Calculated properties

With r2SCAN meta-GGA, we obtain for CuLiO (space group I4/mmm) a ⟨ħω_LO⟩ of 67 meV, a high-frequency relative permittivity used in polaron modelling of 5.43 and a static dielectric constant used in the polaron calculation of 7.9.